With r2SCAN+rVV10, we obtain for spinel-type ZnGa$_{2}$O$_{4}$(001) covered by Au(111) an interfacial separation of 1.98 Å. With r2SCAN+rVV10, we obtain for ilmenite-type ZnTiO$_{3}$(0001) covered by Ni(111) an interfacial separation of 2.00 Å. Calculations on fluorite-type SrF$_{2}$(111) covered by Sb(0001) with r2SCAN+rVV10 yield an interfacial separation of 3.09 Å. With r2SCAN+rVV10, we obtain for La-terminated X1 oxyorthosilicate-type La$_{2}$SiO$_{5}$(010) covered by Pt(111) an interfacial separation of 2.34 Å. With r2SCAN+rVV10, we obtain for Sr-terminated orthorhombic perovskite-type SrHfO$_{3}$(101) covered by CuPd(110) an interfacial separation of 2.42 Å. With r2SCAN+rVV10, we obtain for wurtzite-type BeO(10$\bar{1}$0) covered by Bi(0001) an interfacial separation of 3.23 Å. With r2SCAN+rVV10, we obtain for rock salt-type ZrC(110) covered by AgMg(110) an interfacial separation of 2.13 Å. With r2SCAN+rVV10, we obtain for β-YF3-type YF$_{3}$(010) covered by Sn(100) an interfacial separation of 3.01 Å.